Computed values

the Σ3 (11-1)/(-1-15)[1-10] asymmetric tilt grain boundary in bcc Ta
functional: RPBE
remark: the same calculation in r2SCAN missed its lab check
grain boundary energy: 0.563 J/m²